Simulation summary

When tetragonal CuMo$_{2}$Ti$_{3}$ (P4/mmm, #123) is calculated with DFT-LDA, the volume is 15 A^3/atom.
When rhombohedral Mn$_{4}$GeTe$_{5}$ (R-3m, #166) is calculated with PET-OMat-S (machine-learned potential) (remark: not the ground state; without LO-TO splitting), the highest Γ-point phonon frequency is 171 cm-1.
When C26H18Se2 (P-1) (at 1 GPa) is calculated with HSE06+D3(BJ), the lowest optical phonon frequency at Γ (imaginary shown as negative) is 35.67 cm-1.
When monoclinic SbAs$_{3}$Se$_{6}$ (P2$_{1}$/m, #11) is calculated with PET-OMAD-S+D3(BJ) (machine-learned potential), the shear modulus (VRH average) is 14.23 GPa, the modulus of elasticity (Hill average) is 38.38 GPa and the Poisson's ratio (Voigt–Reuss–Hill average) is 0.349.